Computed values

According to RPBE//rev-vdW-DF2, the reaction Ir(C2H4)2(Cp)* + H* → Ir(C2H4)2* + CpH* on Ir(211) (remark: this method puts whole depositions too far uphill; an adsorbate's ring lies on the surface, and has nearly left its metal) has a surface reaction energy ΔE, each adsorbate in its own cell of -0.88 eV.
According to PBE0-D3(BJ) on r2SCAN+rVV10 geometries, the reaction P-O + CH3OH → P-OCH3 + H-O of one molecule with one P-O bond in borophosphosilicate glass with three B and two P to 14 Si (modelled as Si28B6P4O75) (at one 1.58 Å bond picked for a low transition state, with the attacked P bonded to 4 O, and the leaving O to 1 P and 1 Si at an angle of 137° to the bond) (remark: the same calculation in r2SCAN+rVV10 missed its lab check on reaction energies; the glass is a bond-switching model) has a ΔEr with respect to the isolated gas molecule and the empty glass host (exothermic if < 0) of -0.62 eV.
According to rev-vdW-DF2//r2SCAN+rVV10, the etch step (*Ge)2(*GeF)SiF + F2(g) → (*Ge)(*GeF)SiF2 + *GeF (F2 breaking the Si-Ge back bond) on fluorine-passivated Si0.5Ge0.5(100)-2×1 surface with a single F bonded to every dimer atom (Si site, starting coordination 1 F (1.59 Å) + 3 Ge (2.38, 2.38, 2.46 Å), rupture of the 2.38 Å bond, lateral cell area 1.22 nm²) (remark: not checked against measurements; one random arrangement of the alloy) has an energy of the product state with respect to the non-interacting reactants of -6.28 eV.
According to rev-vdW-DF2, the dissociation of adsorbed SiH2Cl2 into adsorbed SiHCl2 and H on the Ni-covered, Si-terminated NiSi2(111) surface (15.6 Ni nm⁻²) (in-plane cell area 1.15 nm²) (remark: not checked against measurements; an adsorbed state may be short-lived; it may split as it lands) has a surface reaction energy ΔE, each adsorbate in its own cell of 0.10 eV.